Computed values

Q: What does TASK give for the (100) RbNaS surface (P4/nmm) (d$_{slab}$ = 4.7 Å)?
A: The ionization energy is 2.2 eV.

Task: estimate the PBEsol result for the (11-20) surface of PdAs2O6 (P-31m) (7.3 Å film).
Answer: ionization energy 6.5 eV

Task: estimate the MGGAC result for the (101) surface of CdTe (P42/mnm) (11.9 Å film).
Answer: ionization energy 6.1 eV
Measurements on CdTe (F-43m) find an ionisation energy of 5.9 eV (sum of gap and electron affinity).

Q: What does HSE06 give for the (001) InSb surface (P4$_{2}$/mnm) (d$_{slab}$ = 11.6 Å)?
A: The ionization energy is 4.9 eV.
In the lab, InSb (F-43m) shows an ionisation energy of 4.77 eV.

Task: estimate the HSE03 result for the (110) surface of SrYAgSSe2 (Cmcm) (3.9 Å film).
Answer: ionization energy 5.1 eV

Task: estimate the r2SCAN+D4 result for the (10$\bar{1}$0) Sr$_{2}$CdO$_{3}$ surface (P$\bar{3}$m1) (d$_{slab}$ = 12.3 Å).
Answer: ionization energy 4.0 eV

Task: estimate the LDA result for the (010) surface of Al5PAsSb3 (Imm2) (4.2 Å film).
Answer: ionization energy 5.1 eV

Q: What does MS-B86bl give for the (11-20) surface of In3AlSb4 (P3m1) (6.8 Å film)?
A: The ionization energy is 4.9 eV.

Task: estimate the r2SCAN result for the (11$\bar{2}$0) ordered In$_{0.6}$Al$_{0.4}$Sb surface (R3m) (d$_{slab}$ = 9.0 Å).
Answer: ionization energy 4.9 eV

Q: What does optB86b-vdW give for the (110) ordered InSe$_{0.5}$S$_{0.5}$ surface (Pmn2$_{1}$) (d$_{slab}$ = 7.6 Å)?
A: The ionization energy is 5.7 eV.

Task: estimate the HSE06 result for the (100) surface of LaAgOSe (P4/nmm) (10.2 Å film).
Answer: ionization energy 4.1 eV

Q: What does LDA give for the (010) Ga$_{2}$AlAs$_{3}$ surface (Cc) (d$_{slab}$ = 3.5 Å)?
A: The ionization energy is 5.7 eV.

Task: estimate the LDA result for the (100) Cs$_{2}$MoOBr$_{5}$ surface (I4mm) (d$_{slab}$ = 11.2 Å).
Answer: ionization energy 5.3 eV

Q: What does LAK give for the (001) Al$_{2}$MoO$_{6}$ surface (P4$_{2}$/mnm) (d$_{slab}$ = 17.1 Å)?
A: The ionization energy is 5.5 eV.

Q: What does HSE12 give for the (101) KGaPo$_{2}$ surface (I4/mcm) (d$_{slab}$ = 8.2 Å)?
A: The ionization energy is 5.0 eV.

Q: What does vdW-DF-cx give for the (10$\bar{1}$1) Sc$_{6}$ReO$_{12}$ surface (R$\bar{3}$) (d$_{slab}$ = 11.7 Å)?
A: The ionization energy is 4.4 eV.

Q: What does r2SCAN+D4 give for the (11$\bar{2}$0) CuInO$_{3}$ surface (R3m) (d$_{slab}$ = 6.8 Å)?
A: The ionization energy is 6.0 eV.

Task: estimate the PBEsol+D3 result for the (010) CdHg$_{2}$Te$_{3}$ surface (Cc) (d$_{slab}$ = 13.8 Å).
Answer: ionization energy 5.0 eV

Task: estimate the vdW-DF-C09 result for a two-dimensional (2D) nanosheet of Hf$_{2}$ZrS$_{2}$Se$_{4}$ (C2/m) (layer count 1).
Answer: ionization energy 5.8 eV

Task: estimate the HSE06 result for the (001) surface of CsAgTeS3 (P21/c) (12.2 Å film).
Answer: ionization energy 4.8 eV

Q: What does HISS give for the (100) surface of NaFeF3 (Pnma) (8.5 Å film) (remark: doubtful: this k-mesh is coarse for a metal)?
A: The ionization energy is 6.4 eV.

Task: estimate the HSE06 result for a Ge substitutional on In in a sheet of InSbO$_{3}$ (1 in every 6 substituted).
Answer: ionization energy 3.3 eV

Q: What does PBEsol give for a sheet of NpSeO5?
A: The ionization energy is 5.6 eV.

Task: estimate the LDA result for the (010) surface of Cu2GeS2Se (Imm2) (5.6 Å film).
Answer: ionization energy 5.1 eV

Task: estimate the r2SCAN result for the (010) α-OsP$_{4}$ surface (d$_{slab}$ = 18.7 Å).
Answer: ionization energy 5.5 eV

Task: estimate the r2SCAN result for the (11-20) surface of MgCdSSe (P3m1) (10.4 Å film).
Answer: ionization energy 6.4 eV

Task: estimate the r2SCAN result for the (11$\bar{2}$0) BeCd$_{3}$S$_{2}$Te$_{2}$ surface (R3m) (d$_{slab}$ = 10.5 Å).
Answer: ionization energy 5.7 eV

Task: estimate the HSE06+D3 result for a two-dimensional (2D) nanosheet of InSbS (C2/m) (layer count 1).
Answer: ionization energy 5.8 eV

Q: What does PBEsol+D3 give for the (11-20) surface of InAl3P2Sb2 (R3m) (4.2 Å film)?
A: The ionization energy is 5.4 eV.

Task: estimate the HISS result for a two-dimensional (2D) nanosheet of GaSF (Pnnm) (4 ML).
Answer: ionization energy 9.9 eV

Task: estimate the optPBE-vdW result for the (100) surface of Li2PbGeSe4 (I-42m) (10.3 Å film).
Answer: ionization energy 6.0 eV

Q: What does PBEsol give for the (110) CuSbS$_{2}$ surface (C2/c) (d$_{slab}$ = 9.8 Å)?
A: The ionization energy is 4.8 eV.
In the lab, CuSbS2 (Pnma) shows an ionisation energy of 4.98 eV (thermally treated, after in vacuo surface cleaning, residual Na and oxide, XPS).